First-principles data

Within G0W0@r2SCAN + r2SCAN relaxation energies, Cr_{i} in cubic SrTiO3 (remark: a lower state may be missing; less sure for a partly filled d or f shell; an unsure finite-size correction; the host's gap is unsure; not converged with the cell's size; not checked against measurements) is found to have a (+6/+5) thermodynamic transition level above the valence band edge of 0.28 eV.

Within r2SCAN+rVV10 with HSE06 band edges, Mo_{i} in monoclinic As2Se3 (space group P21/c, monoclinic) (remark: a lower state may be missing; less sure for a partly filled d or f shell; a charge may not be stable) is found to have a (+3/+2) thermodynamic transition level above the valence band edge of 0.60 eV, a (+3/+2) thermodynamic transition level below the conduction band edge of 1.40 eV, a (+2/+1) thermodynamic transition level above the valence band edge of 0.60 eV and a (+2/+1) thermodynamic transition level below the conduction band edge of 1.39 eV.

Within HSE, S vacancy filled by CH3 in a freestanding 2H-MoS2 monolayer (remark: the same atoms are lower as another defect; such values missed their lab check) is found to have a (+1/0) thermodynamic transition level above the valence band edge of 1.14 eV, a (+1/0) thermodynamic transition level below the conduction band edge of 1.08 eV, an ε(+1/0) vs. vacuum of -5.23 eV, a (0/-1) thermodynamic transition level above the valence band edge of 2.09 eV, a (0/-1) thermodynamic transition level below the conduction band edge of 0.13 eV and an ε(0/-1) vs. vacuum of -4.29 eV.

Within G0W0@r2SCAN + r2SCAN relaxation energies, Br on the As site in GaAs (remark: not converged with the cell's size; spin-orbit coupling matters here, and is left out; a charge may not be stable; not checked against measurements) is found to have a (+2/+1) thermodynamic transition level above the valence band edge of 1.37 eV and a (+1/0) thermodynamic transition level above the valence band edge of 1.33 eV.

Within r²SCAN, S on Si's site in diamond cubic Si (space group Fd-3m) (in its lowest form at each charge) is found to have a (+2/+1) thermodynamic transition level above the valence band edge of 0.20 eV, a pressure coefficient of the energy separation from the VBM up to the (+2/+1) level of -2 meV/GPa and a rate of change with pressure of EC − ET for the (+2/+1) level of -16 meV/GPa. Measurements on Si (Fd-3m) find a defect level below the conduction band of 613.6 meV (for S, double donor, S+ state (one electron bound)).

Within HISS, Na on Hf's site in monoclinic HfO2 (space group P21/c) (net spin 1 μB at charge 0 and 0 μB at charge -1, in a metastable form at charge 0) (remark: this method missed its lab check) is found to have a (0/-1) thermodynamic transition level above the valence band edge of 1.65 eV and a (0/-1) thermodynamic transition level below the conduction band edge of 4.92 eV.

The V_{O}-P_{Si} complex in quartz (SiO2) (space group P3221, trigonal) (total magnetization (μB): 1 for q = 0, 0 for q = -1, metastable minimum for q = -1) was studied in r²SCAN (remark: this method missed its lab check), where its (0/-1) thermodynamic transition level above the valence band edge equals 5.30 eV and its (0/-1) thermodynamic transition level below the conduction band edge equals 1.31 eV.

Within HSE06 + a hydrogenic model with r2SCAN's band mass, Zn_{In} in InSb (remark: an unsure finite-size correction; spin-orbit coupling matters here, and is left out; this method missed its lab check) is found to have a (0/-1) thermodynamic transition level above the valence band edge of 0.02 eV and a (0/-1) thermodynamic transition level below the conduction band edge of 0.35 eV. Measurements on InSb (F-43m) find a defect level above the valence band of 10 meV (for Zn, acceptor) and a defect level above the valence band of 8 meV (for Zn, acceptor).

Within DD-r2SCAN, Ir on Si's site in β-Si3N4 (space group P63/m) (net spin 1 μB at charge -2 and 0 μB at charge -3, in a metastable form at charge -2) (remark: the spin is unsure) is found to have a (-2/-3) thermodynamic transition level above the valence band edge of 4.95 eV and a (-2/-3) thermodynamic transition level below the conduction band edge of 2.00 eV.

C_{i} in Al7BN8 (space group Cm, monoclinic) (ordered alloy) was studied in DD-RSH-CAM (remark: a lower state may be missing; a charge may not be stable; this method missed its lab check), where its (0/-1) thermodynamic transition level above the valence band edge equals 4.12 eV, its (0/-1) thermodynamic transition level below the conduction band edge equals 1.80 eV, its (-1/-2) thermodynamic transition level above the valence band edge equals 4.29 eV and its (-1/-2) thermodynamic transition level below the conduction band edge equals 1.62 eV.

P_Sn in free-standing monolayer 1T-SnS2 was studied in r2SCAN+rVV10 + spin-orbit coupling (remark: such values missed their lab check), where its (+2/+1) thermodynamic transition level above the valence band edge equals -0.80 eV, its (+2/+1) thermodynamic transition level below the conduction band edge equals 2.75 eV, its ε(+2/+1) vs. vacuum equals -7.91 eV, its (+1/0) thermodynamic transition level above the valence band edge equals 1.00 eV, its (+1/0) thermodynamic transition level below the conduction band edge equals 0.96 eV and its ε(+1/0) vs. vacuum equals -6.11 eV.

As_{i} in MgAl2O4 spinel (space group Fd-3m, cubic) was studied in DD-RSH-CAM (remark: a lower state may be missing; an unsure finite-size correction; the host's gap may be too wide; this method missed its lab check), where its (+5/+3) thermodynamic transition level above the valence band edge equals 3.41 eV and its (+5/+3) thermodynamic transition level below the conduction band edge equals 5.83 eV.